DFT results

* Sc6FeZn5 (Immm): DFT (r2SCAN) average DOS within approximately ±0.4 eV of the Fermi level 0.618 states/eV per atom
* Co1 In8 Y2 (P4/mmm, no. 123), on the lattice of Sc2CoIn8: DFT (r2SCAN) average DOS within approximately ±0.4 eV of the Fermi level 0.371 states/eV per atom, VRH shear modulus G 45.55 GPa, E_Hill 117.2 GPa, C11 157.7 GPa, C12 56.14 GPa, C13 60.56 GPa
* Mg1 Pb1 Pd4 Sn1 Y1 (C2/m, no. 12), at 20 GPa: mBEEF average DOS within approximately ±0.4 eV of the Fermi level 0.372 states/eV per atom
* O1 Ti3 (R32, no. 155), at 6 GPa: DFT (PBEsol) average DOS within approximately ±0.4 eV of the Fermi level 0.696 states/eV per atom
* Ag1 Au1 S8 V4 (Cm, no. 8), at 1.5 GPa: DFT-LDA average DOS within approximately ±0.4 eV of the Fermi level 0.584 states/eV per atom
* IrRhPt4Al8 (P2/m): hybrid DFT (HSE06) average DOS within approximately ±0.4 eV of the Fermi level 0.117 states/eV per atom
* C4 Hf5 Mo1 N2 (C2/m, no. 12): BEEF-vdW average DOS within approximately ±0.4 eV of the Fermi level 0.263 states/eV per atom
* In3 N2 Sb1 (P31m, no. 157), +1% uniaxial strain along [0001]: vdW-DF2 average DOS within approximately ±0.4 eV of the Fermi level 0.234 states/eV per atom
* Ni3 Pt4 (R3, no. 146), spins alternating (0001) planes: TM average DOS within approximately ±0.4 eV of the Fermi level 1.550 states/eV per atom, max. atomic spin moment m_s 0.661 μ_B
* As2 Ge1 Hf6 (P-62m, no. 189), P-62m order with 42% unlike pairs: MVS average DOS within approximately ±0.4 eV of the Fermi level 0.373 states/eV per atom
* Ir2 Rh1 Se8 (P-1, no. 2): rMS-RPBEl average DOS within approximately ±0.4 eV of the Fermi level 0.344 states/eV per atom
* C1 Hf2 Mn2 Si2 (I4/mmm, no. 139), spins ferromagnetic: r2SCAN+SOC average DOS within approximately ±0.4 eV of the Fermi level 0.500 states/eV per atom, max. atomic spin moment m_s 1.194 μ_B, maximum absolute site-resolved orbital moment m_orb 0.018 μ_B
* C12H16Cl2AuN4O2 (P-1, no. 2), +1.6% biaxial strain in the (001) plane: HSE06+D3(BJ) (remark: doubtful: the average over energy may be far from the value at the Fermi level itself, and can even change the other way) average DOS within approximately ±0.4 eV of the Fermi level 0.067 states/eV per atom
* Bi1 S3 Sb3 (R-3m, no. 166), +2% biaxial strain in the (0001) plane: r2SCAN+D3(BJ) average DOS within approximately ±0.4 eV of the Fermi level 0.095 states/eV per atom, strain-induced change in total energy 6.012 meV/atom, mean in-plane stress σ_∥ (positive = tensile) 1.760 GPa
* Ca2Ag8BiSb (P-4m2), +6.75% shear strain between [100] and [001]: SG4 average DOS within approximately ±0.4 eV of the Fermi level 0.341 states/eV per atom
* Mn2 S6 Ta1 (C2/m, no. 12), spins alternating (010) planes: rev-vdW-DF2 average DOS within approximately ±0.4 eV of the Fermi level 0.442 states/eV per atom, max. atomic spin moment m_s 2.419 μ_B, energy difference ΔE with respect to the ferromagnetically initialised state 24.29 meV per Mn atom
* Hf4 Mn1 Ta4 Ti7 (P-43m, no. 215): AM05 average DOS within approximately ±0.4 eV of the Fermi level 1.585 states/eV per atom
* Hf1 Pt2 S8 Ta1 (P2/m, no. 10): vdW-DF-C09 average DOS within approximately ±0.4 eV of the Fermi level 0.377 states/eV per atom
* Al2 Mn7 O6 (C2/m, no. 12): r2SCAN+rVV10 average DOS within approximately ±0.4 eV of the Fermi level 0.403 states/eV per atom, spin polarisation in the vicinity of the Fermi level 29.37 %, max. atomic spin moment m_s 3.860 μ_B
* Sn5Si4C3 (Pm), on the lattice of Ge5Si4C3: DFT (PBEsol) average DOS within approximately ±0.4 eV of the Fermi level 0.171 states/eV per atom
* La2 Pd9 Sr1 (R-3m, no. 166), at 12 GPa: DFT (r2SCAN) average DOS within approximately ±0.4 eV of the Fermi level 0.479 states/eV per atom
* CrNi2Al3 (P4/mmm): DFT (r2SCAN) (remark: not the ground state) average DOS within approximately ±0.4 eV of the Fermi level 0.473 states/eV per atom, max. atomic spin moment m_s 2.744 μ_B
* C6 Ge3 Hf1 Ta2 (P3m1, no. 156): HISS average DOS within approximately ±0.4 eV of the Fermi level 0.235 states/eV per atom
* P4 Se3 Te1 Y8 (Imm2, no. 44), at 2 GPa: DFT (r2SCAN) average DOS within approximately ±0.4 eV of the Fermi level 0.349 states/eV per atom
* Au3 Co2 Cu5 Fe2 (Cm, no. 8), -1.5% biaxial strain in the (001) plane: DFT (PBEsol) average DOS within approximately ±0.4 eV of the Fermi level 0.644 states/eV per atom, spin polarisation in the vicinity of the Fermi level -52.71 %, max. atomic spin moment m_s 2.760 μ_B, strain-induced change in total energy 3.470 meV/atom, mean in-plane stress σ_∥ (positive = tensile) -3.103 GPa
* As1 Sb1 (C2/c, no. 15): DFT-LDA (remark: doubtful: the cells may differ in a second way, such as a distortion that only some of them made, so their differences needn't come from the stated change) average DOS within approximately ±0.4 eV of the Fermi level 0.183 states/eV per atom
* Cu4Ge2Se3S3 (Pmm2), Pmm2 order with 56% unlike pairs: DFT-LDA average DOS within approximately ±0.4 eV of the Fermi level 0.179 states/eV per atom
* Nb7Ir (R-3m): DFT (PBEsol) average DOS within approximately ±0.4 eV of the Fermi level 0.810 states/eV per atom, VRH shear modulus G 75.84 GPa, E_Hill 202.7 GPa, C11 303.9 GPa, C12 152.8 GPa, C13 161.8 GPa
* O8 Pd4 Sr1 (R-3m, no. 166), -3% biaxial strain in the (0001) plane: DFT (r2SCAN) (remark: doubtful: the average over energy may be far from the value at the Fermi level itself, and can even change the other way) average DOS within approximately ±0.4 eV of the Fermi level 0.832 states/eV per atom
* Cr1 Mo2 N5 W2 (P-6m2, no. 187), P3m1 order with 18% unlike pairs: DFT (r2SCAN) average DOS within approximately ±0.4 eV of the Fermi level 0.640 states/eV per atom, relative energy taking the P3m1 atomic ordering with 9% unlike-species pairs as zero 9.427 meV/atom
* C1 Ge11 Si2 (R3m, no. 160): SOGGA average DOS within approximately ±0.4 eV of the Fermi level 0.076 states/eV per atom
* C2 Cr2 Ru1 Ti1 (P63/mmc, no. 194): HSEsol (remark: doubtful: the cells may be in different spin or electronic states, so their differences needn't come from the stated change) average DOS within approximately ±0.4 eV of the Fermi level 0.578 states/eV per atom